When a neutral S-on-Se antisite defect (site 1 of 4) in Pb6SnS3Se4 (space group P1) (28-atom cell) is calculated with PBEsol0+SOC (remark: doubtful: the k-mesh, or the interpolation on it, may be too coarse), the calculated widest gap near the Fermi level is 0.399 eV and the calculated gap between filled and empty levels is 0.399 eV.

When C replacing O (4-fold site) in perovskite YGaO3 (space group Pnma) (1 in 24) is calculated with SCAN+rVV10 (remark: doubtful: differences from other cells or methods may come from unequal k-meshes, smearings or other settings), the largest spin moment on one atom is 0.808 μB.

When SrO6Cl2 (space group Fdd2) is calculated with DFT (PBEsol), the calculated widest gap near the Fermi level is 5.218 eV and the calculated gap between filled and empty levels is 5.218 eV.

When a neutral vacant B site (site 3 of 6) in B3N2As (space group P3m1) (48-atom cell) is calculated with AM05, the density of states within about 0.4 eV of the Fermi level is 0.056 states/eV per atom.

We ran DFT-LDA on Ta4Al2CN (space group P-3m1) and found that its density of states within about 0.2 eV of the Fermi level is 0.267 states/eV per atom.

When the (100) surface of Ti2VO6 (space group Pnnm) (9.3 Å film) is calculated with r2SCAN meta-GGA, the electron affinity is 4.96 eV.

We ran SevenNet-0 (machine-learned potential) on F replacing N (site 1 of 2) in γ-Nb4N3 (1 in 15) and found that its substitution energy is 0.16 eV.

We ran DD-r²SCANH on Mn substituting for Y in Y2C3N6 (space group C2/m) (25% Mn) and found that its calculated widest gap near the Fermi level is 2.119 eV, its calculated gap between filled and empty levels is 1.172 eV, its net spin moment of the cell is 4 μB and its largest spin moment on one atom is 3.867 μB.

When Cl replacing O (next to 2 Ir and 1 W) in IrWO5 (space group Amm2) (1 in 20) is calculated with r²SCAN-L (remark: doubtful: it includes the strain energy of another functional's geometry), the substitution energy is 2.11 eV.

When a (010)-oriented surface of Al2MnWO8 (space group Cmmm) (9.7 Å film) is calculated with HSE06 hybrid DFT, the electron affinity is 6.18 eV.

We ran r²SCAN-L on Pb replacing Ge in Mg3Sc3CuGe2 (space group P31m) (1 in 6) (remark: doubtful: it includes the strain energy of another functional's geometry) and found that its substitution energy is 1.21 eV.

We ran MACE-MPA-0 (machine-learned potential) on CoNi2Al2 (space group I4/mmm) and found that its lowest optical phonon at the zone centre (negative if imaginary) is 148.8 cm⁻¹.

We ran r2SCAN meta-GGA on Zr3AlC (space group Cmcm) and found that its lattice constant a is 3.409 Å, its lattice constant b is 11.67 Å, its lattice constant c is 9.151 Å, its density is 5.705 g/cm³, its mean distance to the nearest neighbour is 2.434 Å and its mean distance from Zr to its 2 nearest neighbours is 2.313 Å.

We ran HSE06+D3(BJ) on a neutral vacant Ga site (site 1 of 4) in Ga4Se3S (space group Pmn21) (32-atom cell, from the pure elements) (remark: doubtful: it includes the strain energy of another functional's geometry) and found that its formation energy is 3.10 eV.

When F replacing O (site 2 of 4) in WTi2IrO8 (space group Cmm2) (3.12% F) is calculated with DFT (PBEsol) (remark: doubtful: the cell isn't fully relaxed), the density of states within about 0.4 eV of the Fermi level is 0.269 states/eV per atom.

When SnGe2SiS8 (space group P2) is calculated with HSE06 hybrid DFT, the mean distance from S to its 2 nearest neighbours is 2.248 Å.